First-principles data

Q: What does DFT-r2SCAN give for In3AlN4 [Pmn21]?
A: The bulk elastic modulus is 157 GPa.